Simulation summary

We ran HSE06 on YbRbF3 (Pm-3m, #221) and found that its calculated band gap is 1.1 eV.

We ran r2SCAN+rVV10 on Pt2Ba3Sb3 (Cmcm, #63) and found that its field gradient Vzz (Pt) is 9.75 ×10²¹ V/m² and its field gradient's asymmetry (Pt) is 0.19.